Simulation summary

According to DFT-HSE06, Hf3Pt in Cmcm (remark: doubtful: it includes the strain energy of another functional's geometry) has a heat of formation of -0.60 eV per atom.